Computed values

Within DFT (PBEsol), Co3Ga2B2 (space group Cmmm) is found to have an elastic Debye temperature of 447.4 K.
MgZrPdGa (space group F-43m) was studied in r2SCAN meta-GGA, where its electron-phonon coupling constant λ equals 0.647 and its electrons' mean free path at 300 K equals 3.964 nm.
Within BEEF-vdW, Al₄Pt₄Ta₃V (space group P4̄3m, no. 215) is found to have an energy of formation of -0.54 eV per atom.
Pb₄S₅Zn (space group R3̄m, no. 166) was studied in TASK, where its theoretical smallest direct gap equals 1.539 eV.
HfO₄Pt (space group I4₁md, no. 109) was studied in DFT (PBEsol), where its bulk modulus equals 235 GPa.
Within HSE06 hybrid DFT, CeCuOS (space group P4/nmm, no. 129) (remark: doubtful) is found to have a theoretical band gap of 2.21 eV.
KAs4O6I (space group P6/mmm) was studied in HSE06 hybrid DFT, where its theoretical smallest direct gap equals 4.133 eV.
Within PET-OMat-S (machine-learned potential), FeSeS (space group Pmn21) (+1.5% shear strain between [010] and [001]) is found to have an energy relative to the unstrained cell of 1.308 meV/atom and a shear stress of 1.815 GPa.